Simulation summary

A Ru-on-As substitution (Ru_As) in InAsS4 in I-4, tetragonal (1 in every 5 substituted) was studied in PBEsol+SOC, where its net spin moment of the cell equals 0.996 μB, its largest spin moment on one atom equals 0.451 μB and its largest orbital moment on one atom, in size equals 0.001 μB.
Within PBEsol, a Na-on-Ba substitution (Na_Ba) (5-fold site) in Ba2OFAt in C2/m, monoclinic (1 in every 12 substituted) is found to have a net spin moment of the cell of 0.999 μB and a largest spin moment on one atom of 0.285 μB.
A Nb-on-Se substitution (Nb_Se) in nickel selenate in Cmcm, orthorhombic (1 in every 6 substituted) was studied in SCAN+rVV10, where its net spin moment of the cell equals 11 μB and its largest spin moment on one atom equals 1.676 μB.
Within r2SCAN, a neutral Cd-on-Zr antisite (Cd_Zr) in cadmium hexafluorozirconate in Fm-3m, cubic (calculated in a cell of 32 atoms) is found to have a net spin moment of the cell of 2 μB and a largest spin moment on one atom of 0.320 μB.
Within PBEsol, a neutral Li vacancy defect (Vac_Li) in MnLi2I5 in Cm, monoclinic (calculated in a cell of 32 atoms) (remark: doubtful: the moment doesn't fit the electron count, so bands are partly filled on this k-mesh) is found to have a net spin moment of the cell of 15.25 μB and a largest spin moment on one atom of 3.734 μB.
Within PBEsol, a neutral Ga-on-P antisite (Ga_P) (next to 1 Ga and 3 In) in Ga2InP3 in Pmn21, orthorhombic (calculated in a cell of 24 atoms) (remark: doubtful) is found to have a net spin moment of the cell of 0.207 μB and a largest spin moment on one atom of 0.023 μB.
Within LDA, a Co-on-Si substitution (Co_Si) in pyrite-type SiN2 (1 in every 16 substituted) is found to have a net spin moment of the cell of 1 μB and a largest spin moment on one atom of 0.636 μB.
Within r2SCAN, Cr substituting for Ta in KTaO3 in Pm-3m (12.5% Cr) is found to have a net spin moment of the cell of 1 μB and a largest spin moment on one atom of 1.053 μB.
Within r²SCAN+rVV10, a Sn-on-Bi substitution (Sn_Bi) in double perovskite NiMnBi2O6 in P21/c, monoclinic (1 in every 8 substituted) is found to have a net spin moment of the cell of 21 μB and a largest spin moment on one atom of 3.428 μB.
A neutral O vacancy (site 3 of 7) in BaCrP2O7 in P-1 (44-atom cell) was studied in r2SCAN, where its net spin moment of the cell equals 16 μB and its largest spin moment on one atom equals 3.308 μB.
A Hf-on-Pb substitution (Hf_Pb) in rocksalt lead telluride in Fm-3m, cubic (1 in every 16 substituted) was studied in PBEsol (remark: doubtful: the moment doesn't fit the electron count, so bands are partly filled on this k-mesh), where its net spin moment of the cell equals 0.750 μB and its largest spin moment on one atom equals 0.110 μB.
Within LDA, a Mo-on-I substitution (Mo_I) (site 1 of 2) in AuRbI4O12 in C2, monoclinic (1 in every 8 substituted) is found to have a net spin moment of the cell of 1 μB and a largest spin moment on one atom of 0.359 μB.
A neutral Al vacancy (next to 8 Co) in Co3NiAl4 in P4/mmm (32-atom cell) was studied in PBEsol+U (remark: doubtful), where its net spin moment of the cell equals 13.42 μB.
Within r2SCAN, a Ga-on-C substitution (Ga_C) in SnMgC2O6 in R-3, rhombohedral (1 in every 14 substituted) is found to have a net spin moment of the cell of 1 μB and a largest spin moment on one atom of 0.057 μB.
An In-on-Pb substitution (In_Pb) in Pb2BaC2O6F2 in R-3m, rhombohedral (1 in every 8 substituted) was studied in r²SCAN+D3(BJ), where its net spin moment of the cell equals 1 μB.
A neutral Sb vacancy defect (Vac_Sb) (site 4 of 5) in Al7As2Sb5 in P1, triclinic (calculated in a cell of 42 atoms) was studied in BLYP (remark: doubtful), where its net spin moment of the cell equals 0.044 μB and its largest spin moment on one atom equals 0.002 μB.
Within LAK, Hf substituting for Ta in K3Ta2BiO9 in P-3m1 (1 in 4) (remark: doubtful: the moment doesn't fit the electron count, so bands are partly filled on this k-mesh) is found to have a net spin moment of the cell of 0.507 μB and a largest spin moment on one atom of 0.069 μB.
Within PBEsol, a Ru-on-Gd substitution (Ru_Gd) in hexagonal gadolinia in P-3m1, trigonal (1 in every 12 substituted) is found to have a net spin moment of the cell of 78 μB and a largest spin moment on one atom of 6.838 μB.
Within BEEF-vdW, a neutral La vacancy defect (Vac_La) in LuLaCs2S4 in P-3m1, trigonal (calculated in a cell of 32 atoms) is found to have a net spin moment of the cell of 3 μB and a largest spin moment on one atom of 0.293 μB.
Within DD-r²SCANH, a Sr-on-La substitution (Sr_La) in lanthanum indate in P63/mmc, hexagonal (1 in every 6 substituted) is found to have a net spin moment of the cell of 1 μB and a largest spin moment on one atom of 0.112 μB.
Within r2SCAN, Al substituting for B (site 2 of 2) in NiB4O7 in Cmcm (1 in 16) is found to have a net spin moment of the cell of 8 μB and a largest spin moment on one atom of 1.708 μB.
Within r2SCAN, a neutral Bi interstitial (Bi_i) in Na3Ba3SbBi2 in P31m, trigonal (calculated in a cell of 27 atoms) (remark: doubtful) is found to have a net spin moment of the cell of 0.500 μB and a largest spin moment on one atom of 0.079 μB.
Within LDA+U, a neutral Ag vacancy defect (Vac_Ag) (5-fold site) in CuAg2PO4 in P1, triclinic (calculated in a cell of 32 atoms) is found to have a net spin moment of the cell of 1 μB and a largest spin moment on one atom of 0.328 μB.
A Cu-on-Si substitution (Cu_Si) in akimotoite (magnesium metasilicate) (1 in every 8 substituted) was studied in r²SCAN+rVV10, where its net spin moment of the cell equals 1 μB and its largest spin moment on one atom equals 0.563 μB.